We ran r2SCAN on an O atom (bonded to 2 In, 1 Ga and 1 Zn; 3.05 Å from the defect) at interstitial H (charge -1; as H on metal; nearest metals In at 1.7 Å, Zn at 1.9 Å, Ga at 2.3 Å, Ga at 2.9 Å and In at 3.3 Å) in amorphous In-Ga-Zn oxide (In:Ga:Zn = 1:3:2) (remark: such values missed their lab check; a learned potential made the glass; usually not the lowest form at this charge) and found that its quadrupole coupling C_Q of ¹⁷O is 4.26 MHz and its field-gradient asymmetry η is 0.32.

We ran TASK on near-interfacial interstitial H in a stack of nitrided SiO2 on the polar faces of 4H-SiC (depth 1.9 Å in a-SiO2 from interface 1, Si-face 4H-SiC(0001)/nitrided SiO2, binds to 1 N in charge state +1 and to 1 Si in charge state -1) (remark: one site in one model; a metastable level in HSE06; the same calculation in HSE06 missed its lab check) and found that its transition level above valence band of 4H-SiC (0/-1) is 0.37 eV.